Computed values

r²SCAN+rVV10 predicts that La2Bi (I4/mmm) has an electrons per atom (filled shells, La 5d) of 2.2, a band centre from the Fermi level (filled shells, La 5d) of -1.50 eV, an electrons per atom (filled shells, La 4f) of 0.1, a band centre from the Fermi level (filled shells, La 4f) of -1.28 eV, an electrons per atom (filled shells, Bi 6s) of 1.6 and a band centre from the Fermi level (filled shells, Bi 6s) of -10.89 eV.
r²SCAN predicts that Pd8GaBi2 (C2/m) has an electrons per atom (filled shells, Bi 6s) of 1.7, a band centre from the Fermi level (filled shells, Bi 6s) of -11.28 eV, an electrons per atom (filled shells, Bi 6p) of 3.0 and a band centre from the Fermi level (filled shells, Bi 6p) of -4.00 eV.